Simulation summary

When HfGeO4 (space group Cm) is calculated with r²SCAN (remark: doubtful: two programs disagree under PBEsol), the conduction-band effective mass is 0.52 m0.
When Cs3MoO3Cl3 (space group R3) is calculated with GGA-PBEsol (remark: doubtful), the conduction-band effective mass is 5.73 m0.
We ran DFT-LDA on GaBN2 (space group P-6m2) (remark: doubtful: it relaxed to a cell whose proportions differ from the given one's by over 8%) and found that its conduction-band effective mass is 0.48 m0.
When CH2As4 (space group P1) is calculated with HSE06+D3, the conduction-band effective mass is 0.37 m0.
We ran DFT-LDA on rhombohedral perovskite KNbO3 (under +1.5% shear between [11-20] and [1-100]) and found that its conduction-band effective mass is 0.40 m0.
We ran HSE on Pb4CdSe3Te2 (space group R-3m) and found that its conduction-band effective mass is 0.19 m0.
We ran DFT-LDA on oxide argyrodite Li6PO5Br (under biaxial strain of +1.5% in the (001) plane) and found that its conduction-band effective mass is 0.55 m0.
When CdHg3Mg4S2Se6 (space group Cm) (-2% [010] uniaxial strain) is calculated with r²SCAN, the conduction-band effective mass is 0.11 m0.